{"compound": "Cu3Sn", "space_group": "P63/mmc", "system": "Ta substituting for Cu, 1 in 18", "method": "GGA-PBEsol", "density of states within about 0.4 eV of the Fermi energy [states/eV per atom]": 0.336}
{"compound": "SrSbS₂I", "space_group": "P2₁/m, no. 11", "method": "SevenNet-0 (machine-learned potential)", "V/N [A^3/atom]": 35.2}
{"compound": "intermetallic NiAu₅Cu₆", "space_group": "Cmmm, no. 65", "system": "neutral V_Au (site 3 of 3), 36-atom cell", "method": "N12", "density of states within about 0.4 eV of the Fermi energy [states/eV per atom]": 0.339}
{"compound": "TlGeVCl₆", "space_group": "P312, no. 149", "method": "LC-ωPBE", "remark": "doubtful: the run may have ended in a false, metastable or unconverged electronic or spin state", "theoretical widest band gap in the vicinity of the Fermi level [eV]": 4.426, "theoretical energy separation between the highest filled and lowest empty states [eV]": 4.426, "max. atomic spin moment ms [μ_B]": 2.393}
{"compound": "indium aluminum antimonide (In₇AlSb₈)", "space_group": "P1, no. 1", "system": "Pb_In (site 7 of 7), 1 in 14", "method": "r2SCAN meta-GGA", "remark": "doubtful", "ΔE_sub [eV]": 0.87}
{"compound": "Sc₅P₄O", "space_group": "I4, no. 79", "method": "GGA-PBEsol", "density of states within about 0.4 eV of the Fermi energy [states/eV per atom]": 0.207}
{"compound": "intermetallic MgHfPd₂", "space_group": "Fm3̄m, no. 225", "system": "Ti_Hf, 1 in 8", "method": "r2SCAN meta-GGA", "ΔE_sub [eV]": 0.40}
{"compound": "indium gallium aluminum nitride (In₂Ga₂AlN₅)", "space_group": "C2, no. 5", "system": "(100)-oriented surface, 11.1 Å film", "method": "GGA-PBEsol", "VBM depth below vacuum [eV]": 4.27}
{"compound": "intermetallic In₆GaBi", "space_group": "P4/mmm, no. 123", "system": "Cd_In (next to 4 Ga and 8 In), 1 in 24", "method": "GGA-PBEsol", "remark": "doubtful: the k-mesh, or the interpolation on it, may be too coarse", "unit-cell edge length a [Å]": 4.855, "c-axis lattice parameter [Å]": 8.610}
{"compound": "Mo₂ReSSe₅", "space_group": "Cm, no. 8", "system": "two-dimensional (2D) nanosheet, 1 layer", "method": "HSE06+D3(BJ)", "remark": "doubtful: it includes the strain energy of another functional's geometry", "formation enthalpy [eV/atom]": -0.42}
{"compound": "MgLa2CBi", "space_group": "P4/mmm", "system": "neutral C-on-Bi antisite, 40-atom cell, from the pure elements", "method": "r2SCAN meta-GGA", "remark": "doubtful", "formation energy E_f [eV]": 4.74}
{"compound": "indium gallium aluminum nitride (In₄GaAlN₆)", "space_group": "R3, no. 146", "system": "neutral Cuᵢ, 24-atom cell, from the pure elements", "method": "SevenNet-l3i5 (machine-learned potential)", "formation energy E_f [eV]": 2.66}